Computed values

reaction WOF4(g) + 3/2 N2H4(g) → W(s) + 3/2 N2(g) + H2O(g) + 4 HF(g) / ωB97M(2) with measured sublimation enthalpies (remark: the same calculation in ωB97M-V missed its lab check) / reaction enthalpy at 298 K: 0.46 eV